Ag2HgSnSe2Te2 [Fmm2] / PBEsol / average volume per atom 30 Å³ per atom
AgIn2AsS2 [I-4m2], under an applied pressure of 1 GPa / r2SCAN / average volume per atom 25 Å³ per atom
GeTiO3 [R-3] / HSE06 (remark: doubtful: it relaxed to a cell whose proportions differ from the given one's by over 8%) / average volume per atom 16 Å³ per atom
Fe2P-type Pt2Ge [P-62m] / LDA / average volume per atom 15 Å³ per atom
CABB (Cs2AgBiBr6) [Fm-3m], under an applied pressure of 2 GPa / TM / average volume per atom 33 Å³ per atom
Ga2BiPO8 [Cmmm] / PBEsol / average volume per atom 10 Å³ per atom
Nb2PtNi [P4/mmm] / HSEsol+SOC / average volume per atom 15 Å³ per atom
Mg4P6Sb12S [I-43m] / LDA / average volume per atom 32 Å³ per atom
ordered BaMg2PSb0.5As0.5 [I4mm] / PBEsol / average volume per atom 30 Å³ per atom
YFe2Si2 [Fmmm] / HSE06 / average volume per atom 15 Å³ per atom
Zn2SeSF2 [P1] / r2SCAN / average volume per atom 20 Å³ per atom
ordered CaSe0.8Te0.2 [I4/m] / optB88-vdW / average volume per atom 28 Å³ per atom
Ca3SSe2 [P-3m1], under an applied pressure of 0.5 GPa / MS2 / average volume per atom 25 Å³ per atom
VPd2Cu [P4/mmm] / vdW-DF3-opt1 / average volume per atom 13 Å³ per atom
GaBP2 [R3m], +0.5% equibiaxial strain in (10-10) / r2SCAN / average volume per atom 16 Å³ per atom
Cs4TlI4Cl [I4] / LDA / average volume per atom 48 Å³ per atom
LiSr2AsO [P4/mmm] / HSE06 / average volume per atom 21 Å³ per atom
CuFePtNi3 [P4mm] / MACE-MPA-0 (machine-learned potential) / average volume per atom 12 Å³ per atom
Cs2PtH2 [I4/mmm] / MS2 / average volume per atom 26 Å³ per atom
Tl2AlH5 [P4/mmm] / HSE12 / average volume per atom 16 Å³ per atom
ordered CaZn2Al1.5Ga0.5 [C222] / r2SCAN / average volume per atom 19 Å³ per atom
NbTaMo4 [Cmmm] / PET-OMat-S (machine-learned potential) / average volume per atom 17 Å³ per atom
TiCoGe [P-62m], +1.2% biaxial strain in the (0001) plane / BEEF-vdW / average volume per atom 14 Å³ per atom
HfZr4Cu [P4/mmm] / r2SCAN+SOC / average volume per atom 21 Å³ per atom